Simulation summary

| Crystal | Space group | System | Functional | Remark | Result |
|---|---|---|---|---|---|
| gas-phase dissociative electron attachment e⁻ + SiMe3 → SiMe2⁻ + CH3 | - | - | PBE0-D3(BJ)//ωB97X-D3(BJ) | not checked against measurements | thermochemical threshold energy at 0 K 2.28 eV |
| reaction Co(EtCp)* → Co* + (EtCp)* on Al/Co-terminated CoAl(110) | - | - | harmonic transition-state theory on r2SCAN+rVV10//rev-vdW-DF2 | the same calculation in rev-vdW-DF2 missed its lab check on barriers; the energy of spin polarization is rev-vdW-DF2's; the program warned about an electronic state; may be too high, as its change with spin is borrowed; DFT didn't follow the whole path; the slab's lower magnetic state isn't used | log10 of the backward rate constant in s⁻¹ (300 °C, per site at unit coverages) 6.8 |
| gas-phase reaction Al(CH3)ClF → AlF + CH3Cl | - | - | transition-state theory on PBE0-D3(BJ) with Lindemann falloff | the same calculation in ωB97M-V missed its lab check on main-group rates; a bond opens before this saddle, over an unknown barrier | log10 of an upper bound on the rate constant in s⁻¹ (300 °C, in 100 Pa of N2) -24.7 |
| CF3COOH adsorbed on the clean m-WO3(001) surface | - | coverage 0.92 per nm², intact | r2SCAN+rVV10 | not checked against measurements | adsorption energy (negative if bound) -1.30 eV |
| bare W(110) | - | C atom (bonded to O and 2 C, and to W of the surface) of intact adsorbed acetylacetone (enol), coverage 0.88 per nm² | RPBE ΔSCF on r2SCAN+rVV10 geometries | its lab check passed, but had no case like this | core-level C 1s binding energy (from the Fermi level, calibrated to one measured line) 285.96 eV |
| 2H-AlN | - | (C_N–Ge_Al) defect complex, in its lowest form at each charge | DD-r2SCAN | not checked against measurements | transition level above valence band (0/-2) 6.03 eV; pressure coefficient of the transition level's height above the valence band (0/-2) 26 meV/GPa; pressure coefficient of the transition level's depth below the conduction band (0/-2) 18 meV/GPa |
| amorphous multicomponent oxide with In, Ga and Zn cations in a mole ratio of 1:2:1 | - | Ga atom (neighbours O at 1.83, 1.87 and 1.90 Å; H at 1.55 Å; nearest metal Ga at 3.16 Å; 1.55 Å from the defect) at an O vacancy holding two H (charge 0; as two H on metals; the missing O was bonded to 1 In, 2 Ga and 1 Zn; nearest metals Ga at 1.8 Å, Ga at 2.1 Å, In at 2.1 Å, Zn at 2.6 Å and Zn at 3.6 Å) | r²SCAN | such values missed their lab check; a learned potential made the glass | quadrupole coupling C_Q of ⁷¹Ga -21.8 MHz; field-gradient asymmetry η 0.20 |
| amorphous SiO2 film surface with an areal OH density of 4.1/nm² | - | reaction O-H* + Ta(NMe2)5 → O-Ta(NMe2)4* + HNMe2 (Ta(NMe2)5 = pentakis(dimethylamido)tantalum), 1.45 nm² cell, gas at 10 Pa | transition-state theory on optB88-vdW//r2SCAN+rVV10 | r2SCAN+rVV10 missed its lab check on sticking probabilities; a lower path may exist; one patch of a glass that a learned potential made; the slab has a lower form | log10 of the rate constant of the reaction from the adsorbed state in s⁻¹ (250 °C) 12.9; log10 of the reverse rate constant in s⁻¹ (250 °C) 10.0; log10 of the reaction probability per collision (250 °C) 0.0 |
| Cu | Fm-3m | brittle cleavage along a (111) sheet of Cr solutes occupying Cu lattice sites, 4.52 Cr per nm² or 1 per 4 primitive cells of the plane, neutral cell, cut between atomic planes 2.06 Å apart | r2SCAN+rVV10 on r2SCAN geometries | not checked against measurements | relaxed work of separation (both faces together) 3.66 J/m² |
| gaseous Sc(SiH3)3⁺ | - | doublet, rearranged, cation of: tris(silyl)scandium | ωB97X-D3(BJ) | - | shortest Sc-Si distance 2.677 Å |
| a shorted capacitor of wurtzite Al0.67Sc0.33N (0001) between Ta-ended TaC(111) electrodes | - | 8 cation planes thick, ordered alloy with zigzag chains of the rarer cation, rock-salt TaC strained to fit the film, abrupt single-domain model, planes counted from the interface that the polarization points away from | r2SCAN+rVV10 | not checked against measurements | mean cation Bader charge in cation plane 1 2.19 e; mean cation Bader charge in cation plane 2 2.22 e; mean cation Bader charge in cation plane 3 2.23 e; mean cation Bader charge in cation plane 4 2.23 e; mean cation Bader charge in cation plane 5 2.23 e; mean cation Bader charge in cation plane 6 2.23 e |
| amorphous multicomponent oxide with In, Ga and Zn cations in a mole ratio of 3:1:1 | - | O atom (bonded to 4 In and 1 Ga; to 3 In and 1 Ga without the defect; 3.34 Å from the defect) at interstitial H (charge -1; as a hydroxyl; nearest metals Ga at 2.5 Å, In at 2.7 Å, In at 3.0 Å, In at 3.0 Å and In at 3.3 Å) | r²SCAN | not checked against measurements; a learned potential made the glass; it may ionize in a larger cell; metals trap two of the electrons, and in HSE06 such forms are almost never as stable as charge +1; includes a lasting rearrangement of the glass; without the cell's charged background, about 0.2 eV higher per unit of positive charge; with the core hole its sign may differ | initial-state O 1s binding-energy shift (relative to its element's mean in the defect-free film) -0.14 eV; initial-state O 1s binding-energy shift (relative to the same atom without the defect) -0.13 eV |